We ran DFT (r2SCAN) on NbLaGe (space group P4/nmm) and found that its magnetization M is 0.22 μ_B/atom.

When Os₂Ac₅O₁₂ (space group C2/m) is calculated with DFT (r2SCAN), the magnetization M is 0.00 μ_B/atom.

We ran DFT (r2SCAN) on NaNpN2 (space group C2/m) and found that its magnetization M is 0.00 μ_B/atom.

When EuAsO₃ (space group P2₁/m) is calculated with DFT (r2SCAN), the magnetization M is 1.24 μ_B/atom.

When C₆H₄CuN₆O₄ (space group C2/m) is calculated with r2SCAN+rVV10, the magnetization M is 0.00 μ_B/atom.

When Sn₅GaMn₆Sc (space group P6̄m2) is calculated with DFT (r2SCAN), the magnetization M is 0.00 μ_B/atom.

We ran r2SCAN+rVV10 on PuLiCs₂I₆ (space group C2/m) and found that its magnetization M is 0.00 μ_B/atom.

We ran DFT (r2SCAN) on Ga₃Ti₁₂Ge (space group Pmmm) and found that its magnetization M is 0.08 μ_B/atom.

When PuNpLi₂F₈ (space group I4̄) is calculated with r2SCAN+U, the magnetization M is 0.08 μ_B/atom.

When CeNiPH2 (space group P63/mmc) is calculated with DFT (r2SCAN), the magnetization M is 0.00 μ_B/atom.

We ran DFT (r2SCAN) on La₅CaN₆ (space group C2/m) and found that its magnetization M is 0.00 μ_B/atom.

We ran DFT (r2SCAN) on Ir₅CrSc₂B₂ (space group P4/mbm) and found that its magnetization M is 0.00 μ_B/atom.

We ran r2SCAN+rVV10 on Ta₂MnSe₅ (space group Cmcm) and found that its magnetization M is 0.39 μ_B/atom.

When Co₃La (space group R3̄m) is calculated with DFT (r2SCAN), the magnetization M is 0.00 μ_B/atom.

We ran DFT (r2SCAN) on Y3Fe13B2 (space group P6/mmm) and found that its magnetization M is 1.58 μ_B/atom.

When HgCuCs₂Br₆ (space group I4/mmm) is calculated with r2SCAN+rVV10, the magnetization M is 0.00 μ_B/atom.

We ran DFT (r2SCAN) on Fe₅Mn₃ (space group Cmmm) and found that its magnetization M is 1.98 μ_B/atom.

We ran r2SCAN+U on UCaO₃ (space group Pmma) and found that its magnetization M is 0.00 μ_B/atom.

When Sn₂PtY₆ (space group P6̄2m) is calculated with DFT (r2SCAN), the magnetization M is 0.35 μ_B/atom.

We ran DFT (r2SCAN) on Cr₃Mo₅ (space group Cmmm) and found that its magnetization M is 0.10 μ_B/atom.

When BaNbP₂O₈ (space group C2/m) is calculated with DFT (r2SCAN), the magnetization M is 0.00 μ_B/atom.

When ZnCa₂Ba₂ (space group I4/mmm) is calculated with DFT (r2SCAN), the magnetization M is 0.07 μ_B/atom.

We ran DFT (r2SCAN) on AlGaPdSr (space group R3m) and found that its magnetization M is 0.17 μ_B/atom.

When Y₂Ca (space group P3̄m1) is calculated with DFT (r2SCAN), the magnetization M is 0.00 μ_B/atom.